{"formula": "Nb3B2", "sg": "P4/mbm", "observed": "density = 7.95 g/cm³ (tetragonal, theoretical density)", "xc": "r2SCAN", "theoretical density [g/cm3]": 7.86, "energy relative to the most stable decomposition products [meV/atom]": -32, "E_coh [eV atom⁻¹]": 7.05, "DOS at the Fermi level [per eV per atom]": 0.27}